Calculated properties

[HISS] diamond (carbon), substitutional Rh atom (RhC), spin-polarized, total moment 0 μB at charge state +1 and 1 μB at charge state 0 (remark: such values missed their lab check): relaxation energy (charge +1, from the geometry of charge 0) = 0.35 eV, Huang Rhys factor (charge +1, from the geometry of charge 0) = 9.4, effective phonon energy (charge +1, along the +1/0 configuration coordinate) = 38 meV, relaxation energy (charge 0, from the geometry of charge +1) = 0.34 eV, Huang Rhys factor (charge 0, from the geometry of charge +1) = 9.4, effective phonon energy (charge 0, along the +1/0 configuration coordinate) = 36 meV
[r2SCAN with semicore states] a-InGaO (In:Ga = 3:1), In atom (bonded to 6 O at 2.06 to 2.36 Å), defect-free quenched configuration #8 (remark: such values missed their lab check, which had only other elements; a learned potential made the glass): quadrupole coupling C_Q of ¹¹⁵In = -214 MHz
[r2SCAN+rVV10] clean Mo(110), gain peak (mostly the scissor of CH2 bonded to C and two Mo) in the infrared difference spectrum (after less before, reacting groups only, field normal to the surface, 20 cm-1 line width) of the step Et* → CH2=CH2* + H* (earlier: Et is adsorbed alone), 1.1 nm² supercell (remark: such values missed their lab check in r2SCAN+rVV10; the product may have lower forms): harmonic wavenumber = 1394 cm-1
[rev-vdW-DF2] reaction CuI* + H* → Cu* + HI* on Al-terminated θ-CuAl2(001) precovered with 19.2 H per nm², 1.46 nm² surface supercell (remark: this method puts whole depositions too far uphill; the surface itself rearranges): reaction energy (each species adsorbed separately) = 1.38 eV
[B3LYP-D4/C-PCM] rupture of the Zr–O linkage of Zr(OH)3-OZr(OH)3 (a molecular model of ZrO2) in water on attack by HO2⁻ (whose O–O linkage stays intact), 1 M etchant, 3 more waters treated explicitly, bond from the metal to the incoming group forms first (remark: this method missed its lab check; the metal has fewer neighbors than in many solids, so may react far more easily than its film; the metal may hold too few waters; ωB97M-V's barriers on metals are below measured ones; forms with a further bridge, which can be much lower, were left out): Gibbs energy rise at 25 °C (between the two points that set ωB97M-V's barrier) = 26.3 kJ/mol
[r²SCAN] amorphous phase of In-Ga-Zn-O with 1:3:2 cation stoichiometry, Ga atom (neighbours O at 1.89, 1.95, 2.01 and 2.14 Å; H at 1.58 Å; nearest metal Ga at 2.81 Å; 1.58 Å from the defect) at an O vacancy with one H 3.6 Å away (charge -1; as H on metal; the missing O was bonded to 1 Ga and 3 Zn; the metals nearest to the vacant site are Zn at 1.2 Å, Ga at 1.6 Å, Zn at 2.4 Å, Ga at 3.0 Å and Ga at 3.5 Å) (remark: not checked against measurements; a learned potential made the glass; metals trap two of the electrons, and in HSE06 such forms are almost never as stable as charge +1; without the cell's charged background, about 0.2 eV higher per unit of positive charge; with the core hole its sign may differ): initial-state Ga 1s binding-energy shift (relative to its element's mean in the defect-free film) = 0.13 eV, initial-state Ga 1s binding-energy shift (relative to the same atom without the defect) = 0.35 eV
[GGA-PBEsol] NaCl-type Al0.67Sc0.33N with hafnium substituting for 2.08% of the cations and carbon for 2.08% of the anions, fully relaxed, single Al31Sc16HfCN47 SQS (remark: not checked against measurements): lattice constant a = 4.228 Å
[r2SCAN+rVV10] Gd/F co-substituted tetragonal ZrO2 of space group P42/nmc, with Gd on 12.5% of cation sites and F on 6.25% of anion sites, fully relaxed, single Zr28Gd4O60F4 SQS: mean Bader charge of Zr = 2.69 e
[r2SCAN molecular dynamics] antimony(III) telluride, recoiling Te atom, tetradymite-type (R-3m), 3-fold Sb coordination of the PKA, 140 atoms, 0 K, r2SCAN+rVV10 lattice constants, PKA direction [0.93 -1 0.07 -0.01] in four-index hexagonal notation, 36° from the nearest PKA→neighbour bond vector, passing 1.8 Å from the Sb atom 2.4 Å along its path, one run with E_PKA = 8.29 eV: distance of the struck atom from its site (at 8.04 fs) = 0.28 Å, distance of the struck atom from its site (at 11.25 fs) = 0.40 Å, distance of the struck atom from its site (at 17.79 fs) = 0.62 Å, distance of the struck atom from its site (at 24.63 fs) = 0.84 Å, distance of the struck atom from its site (at 36.03 fs) = 1.17 Å, distance of the struck atom from its site (at 54.51 fs) = 1.58 Å
[HSE] gallium arsenide, substitutional Ir on the Ga site (IrGa), charge +1, spin 1/2, about C3v symmetry, nucleus: Ir with 4 As at 2.38 to 2.40 Å, part of the defect and with the most spin (remark: transition-metal guests' couplings missed their lab check; sensitive to the k-mesh; much of the isotropic part may be the PAW potential's error; the PAW potential made test molecules' isotropic parts too large; the orbital term is left out, and may be large; the isotropic part lacks core polarization; in a test radical the isotropic part was over 25% off the all-electron value): isotropic ¹⁹³Ir hyperfine coupling a = -33.9 MHz
[DD-RSH-CAM] Mg3CdTe4 (magnesium cadmium telluride) (space group P-43m), substitutional Co on the Cd site (CoCd), ordered alloy: distance from the Co atom to its nearest neighbour, Te (charge 0) = 2.73 Å, displacement of the Co atom from the lattice site (charge 0) = 0.01 Å
[r2SCAN on HSE06 geometries] HZO (space group Pc), substitutional Y on the Zr site neighboring substitutional Ga on the Hf site (YZr–GaHf), polar orthorhombic phase, Hf and Zr in alternate (001) planes, charge -1, spin 1/2, about C1 symmetry, nucleus: Zr with 7 O at 2.00 to 2.30 Å, 3.15 Å from the atom with the most spin (remark: this charge is never the stable one; the isotropic part is numerically unsure by about 3 MHz; the isotropic part lacks core polarization; in a test radical the isotropic part was over 25% off the all-electron value): isotropic ⁹¹Zr hyperfine coupling a = 1.94 MHz
[r2SCAN + T-matrix and Boltzmann transport] cubic BAs (space group F-43m), interstitial Mo, neutral, 1e20 defects/cm³ (remark: this method missed its lab check): reduction of the lattice thermal conductivity at 300 K = 94 %, added thermal resistivity at 300 K = 11 m K/kW
[r²SCAN] amorphous In-Zn oxide (In:Zn = 1:5), Zn atom (with a share of the trapped electrons; neighbours O at 1.97, 1.99 and 2.07 Å; nearest metal Zn at 2.51 Å; 1.59 Å from the defect) at an O vacancy (charge 0; the missing O was bonded to 4 Zn; nearest metals Zn at 1.6 Å, Zn at 1.8 Å, Zn at 1.8 Å, Zn at 2.2 Å and Zn at 2.7 Å) (remark: a learned potential made the glass; it may ionize in a larger cell): gain of s electrons in the atom's sphere (relative to the same atom without the defect) = 0.05
[optB86b-vdW on r2SCAN geometries] iridium oxide (space group P42/mnm), K diffusion by exchange with a vacancy, substituting for Ir, as a complex with a vacant Ir site (remark: not checked against measurements; a structure wasn't relaxed in its final electronic state; an upper bound; activation energies built on it missed their lab check): migration barrier (in all three dimensions) = 4.53 eV, top of the highest hop in which the guest moves (above the lowest guest-vacancy pair) = 1.77 eV
[harmonic transition-state theory on RPBE//rev-vdW-DF2] bond-breaking step Al(CH3)3I* → Al(CH3)2I* + CH3* on η2-CuAl(001) (b < c < a) terminated in Al/Cu: log10 of the forward rate constant in s⁻¹ (200 °C) = 10.3, log10 of the forward rate constant in s⁻¹ (300 °C) = 10.8, log10 of the forward rate constant in s⁻¹ (400 °C) = 11.2, log10 of the backward rate constant in s⁻¹ (300 °C, per site at unit coverages) = 5.5
[PBEsol ΔSCF on r2SCAN+rVV10 geometries] clean Cu(111), B atom (in B2H5; bonded to 4 H and B) of the adsorbed product of the step B2H6 → H* + B2H5* (B2H6 dissociates at its B-H bond), at a coverage of 1.14/nm² (remark: not checked against measurements; the product may have lower forms): core-level B 1s binding-energy shift (relative to B bonded to 4 H and B in gaseous B2H6, after adding the adsorbate-free surface's work function) = -3.12 eV
[optB88-vdW//rev-vdW-DF2] elementary step CHCHCHCCHCH* + * → CHCHCCHCHC* + H* on Rh(100) (remark: the same calculation in rev-vdW-DF2 missed its lab check): activation barrier from the adsorbed reactant = 0.73 eV
[DLPNO-CCSD(T)/CBS//B3LYP-D4 plus ωB97M-V/SMD solvation] formation of SiHF(GeH3)2 and H2O from HF and SiH(OH)(GeH3)2 in aqueous solution, 1 M undissociated species in pure water, implicit solvent only (remark: checked against only a few measurements; the continuum hydrates HF too weakly): Gibbs energy of reaction at 25 °C = -31.8 kJ/mol
[RPBE on rescaled r2SCAN geometries] pentatitanium trisilicide (space group P63/mcm), C interstitial (C_i), C at the most stable site, with 6 Ti neighbors, diamond reference (remark: not checked against measurements): solution energy (without zero-point energy) = -1.81 eV
[TASK] V_O near the interface of amorphous Al2O3 deposited on monolayer MoS2, distance to interface 1 = 1.5 Å, in a-Al2O3, Al coordination number 3 (remark: one site in one model; includes a wider rearrangement of the stack; not converged with the cell's size; a charge may be bound only by the small cell; a lower structure may be missing; the same calculation in HSE06 missed its lab check): effective correlation energy U (charge +1) = -2.18 eV
[r2SCAN ΔSCF] amorphous phase of In-Ga-Zn-O with 3:2:1 cation stoichiometry, In atom (neighbours O at 2.08, 2.14, 2.22 and 2.33 Å; H at 1.76 Å; nearest metal Ga at 2.88 Å; 1.76 Å from the defect) at interstitial H (charge -1; as H on metal; nearest metals In at 1.8 Å, In at 2.2 Å, Ga at 3.0 Å, Zn at 3.6 Å and In at 3.7 Å) (remark: not checked against measurements; a learned potential made the glass; usually not the lowest form at this charge; includes a lasting rearrangement of the glass; without the cell's charged background, about 0.2 eV higher per unit of positive charge): core-level In 3d binding-energy shift (relative to its element's mean in the defect-free film) = 0.37 eV
[r2SCAN ΔSCF on r2SCAN+rVV10 geometries] bare θ-TaN(0001), ending in Ta, surface Ta atom (bonded to 3 N, and to 2 Cl of the adsorbate; level with the adsorbate-free surface's top heavy atom; one of 2 alike) beside reacted MoCl5 (split into Cl2Mo (on Ta) and 3 × Cl (on Ta)), coverage 1.12 per nm² (remark: its lab check passed, but had no case like this; the surface is metastable, as it has a lower form; other products may be lower): core-level Ta 4f7/2 binding-energy shift (relative to the substrate's own line) = -0.41 eV, initial-state part of the Ta 4f7/2 shift (relative to the substrate's own line) = -0.03 eV, final-state (screening) part of the Ta 4f7/2 shift (relative to the substrate's own line) = -0.38 eV
[HSE06 + one-dimensional multiphonon theory] wurtzite ZnO (space group P63mc), In on Zn's site next to a vacancy of O, net spin 0 μB at charge +3 and 1 μB at charge +2, in a metastable form at charge +3 (remark: one charge is never the lowest (negative U); the pair isn't bound at some charges; one vibration describes it poorly; the repulsion is overstated; such values missed their lab check badly, and real capture can be far faster): direct multiphonon capture cross-section at 300 K (hole capture at charge +2) = 4.1e-22 cm², direct multiphonon capture cross-section at 150 K (hole capture at charge +2) = 1.1e-24 cm², direct multiphonon capture cross-section at 450 K (hole capture at charge +2) = 5.3e-21 cm², direct multiphonon capture coefficient at 300 K (hole capture at charge +2) = 3.6e-15 cm³/s, activation energy of the capture cross-section near 300 K (hole capture at charge +2) = 0.18 eV
[r2SCAN+rVV10] α-In2Se3-type In2S3 bilayer with the fourfold sides facing outward, sliding AbBcA BaCcB → AbBcA CbAaC, P_⊥ = 1 GPa, sites bottom → top, anions uppercase (remark: not checked against measurements): magnitude of the electrostatic potential step across a lone α-In2Se3-type In2S3 layer on this lattice = 1.64 V, 2D elastic constant C11 of one layer = 87.1 N/m, 2D elastic constant C12 of one layer = 32.7 N/m
[HSE06 ΔSCF on r2SCAN+rVV10 geometries] α-cristobalite SiO2(101) with OSiMe3 and OH coverages of 2.4 and 2.4 nm⁻², C atom (in a molecule with no bond to the surface; bonded to 2 H, N and C) of intact adsorbed BuNH2, at a coverage of 0.61/nm² (remark: its lab check passed, but had no case like this; one of several forms of this termination): core-level C 1s binding energy (from the vacuum level of the adsorbate-free surface, calibrated to one measured line) = 290.55 eV
[ωB97M-V//ωB97X-D3(BJ)] formation of IrH(SiHCl2)Cl(CO)3 from IrCl(CO)3 and SiH2Cl2 by gas-phase oxidative addition (remark: this method missed its lab check on activation energies): activation enthalpy at 298 K (from separated reactants, singlet path) = 15.0 kJ/mol
[r2SCAN on HSE06 geometries] hafnia (space group Pca21), H interstitial neighboring substitutional Sc on the Hf site (H_i–Sc_Hf), charge -1, spin 1/2, about C1 symmetry, nucleus: O with 4 Hf at 2.11 to 2.27 Å, 2.7 Å from the atom with the most spin (remark: this charge is never the stable one; the electron may be partly the host's own): net spin on the atom (in its Voronoi cell) = 0.072 electrons
[harmonic transition-state theory on optB88-vdW//rev-vdW-DF2] *CH3CHCH → *CH2CHCH + *H on Mo5Si3(110) (Si-terminated) (remark: the same calculation in rev-vdW-DF2 missed its lab check on barriers; a much lower path may exist): log10 of the forward rate constant in s⁻¹ (200 °C) = 0.1, log10 of the forward rate constant in s⁻¹ (300 °C) = 2.2, log10 of the forward rate constant in s⁻¹ (400 °C) = 3.7, log10 of the backward rate constant in s⁻¹ (300 °C, per site at unit coverages) = 2.2
[r²SCAN] amorphous phase of In-Ga-Zn-O with 1:1:2 cation stoichiometry, Zn atom (bonded to 4 O; 2.96 Å from the defect) at interstitial H (charge +1; as a hydroxyl; nearest metals Zn at 2.4 Å, In at 2.6 Å, In at 2.7 Å, Zn at 2.9 Å and Zn at 3.0 Å) (remark: not checked against measurements; a learned potential made the glass; without the cell's charged background, about 0.2 eV higher per unit of positive charge; with the core hole its sign may differ): initial-state Zn 1s binding-energy shift (relative to its element's mean in the defect-free film) = 0.66 eV, initial-state Zn 1s binding-energy shift (relative to the same atom without the defect) = 0.20 eV
[r2SCAN+rVV10//rev-vdW-DF2] surface reaction CH3CH2I* → CH3CHI* + H* over Ru(0001) in the presence of 2.5 adsorbed acac groups per nm², 1.59 nm² cell, acac: acetylacetonate (remark: the same calculation in rev-vdW-DF2 missed its lab check on clean surfaces' barriers; the barrier may be too high, as the path starts above the reactants' lowest state): activation barrier from the adsorbed reactant = 1.99 eV, reverse activation barrier from the separately adsorbed products = 1.08 eV, energy of the transition state relative to the gas-phase reactant = 0.29 eV
[r²SCAN] amorphous phase of In-Ga-Zn-O with 3:1:1 cation stoichiometry, In atom (with a share of the trapped electrons; neighbours O at 2.03, 2.26 and 2.30 Å; nearest metal Ga at 2.66 Å; 1.45 Å from the defect) at an O vacancy (charge 0; the missing O was bonded to 2 In and 1 Ga; nearest metals In at 1.4 Å, Ga at 1.8 Å, In at 2.9 Å, In at 3.3 Å and Zn at 3.5 Å) (remark: a learned potential made the glass; includes a lasting rearrangement of the glass): gain of s electrons in the atom's sphere (relative to the same atom without the defect) = 0.20